gas-phase dissociation SiF3(iPr-amd)⁺ → SiF2(iPr-amd) + F⁺, iPr-amd: N,N'-diisopropylacetamidinato by ωB97M-V//ωB97X-D3(BJ) (remark: not checked against measurements) => reaction energy for dissociation at 0 K 16.17 eV
gas-phase dissociation SbMe2(OiPr)⁻ → SbMe(OiPr)⁻ + CH3 by ωB97M-V//ωB97X-D3(BJ) (remark: not checked against measurements; the ion is at best metastable) => reaction energy for dissociation at 0 K 1.26 eV